Calculated properties

[r2SCAN+rVV10] Bi2OSe2 (P4/nmm): calculated Eg (freestanding monolayer) = 1.10 eV
[r²SCAN] Ni5SiB (#9): K0 = 222 GPa
[r²SCAN] La2Rh3Al5(101) surface (#72): work function Φ = 3.62 eV
[r2SCANh] ordered Ag5Ge0.125Si0.875O4 (#8): volume per atom = 14.2 Å^3/atom
[r²SCAN] ordered Mg0.4Zn0.6Se0.2S0.8 (#44): E_f = -1.21 eV per atom
[r2SCANh] Ba8Sr8HfTi15O48 (Imm2): net magnetization = 0.00 μB per atom
[r²SCAN] Bi3Ga5O12 (Ia-3d): separation between the self-trapped electron level and the bottom of the conduction band = 1.62 eV, electron self-trapping energy = 0.34 eV, energy gain from electron self-localization on a metal or metalloid atom = 0.34 eV
[r²SCAN] MgZr2Cu (P4/mmm): crystallographic density Dx = 5.60 g cm⁻³, energy relative to competing phases = 103 meV atom⁻¹, cohesive energy (E_coh) = 4.25 eV per atom, total density of states (TDOS) at EF = 0.49 per eV per atom
[r²SCAN] MnIrO4 (#65), neutral v(O) defect: ΔM_tot per vacancy = -0.19 μ_B
[r2SCAN, against HSE06's band edges] orthorhombic CaTiO3 (#62), Ga(Ti) defect: depth of the donor charge transition level from the CBM = 3.26 eV, acceptor CTL w.r.t. VBM = 0.67 eV, min(ET − EV, EC − ET) for the deepest defect level = 0.67 eV
[r2SCAN+rVV10] Na4Ti5O12 (#147): G = 70 GPa, E-modulus = 181 GPa
[r2SCAN+rVV10] BaC2O2N4·3H2O(100) surface (#14): specific surface energy = 0.29 J/m2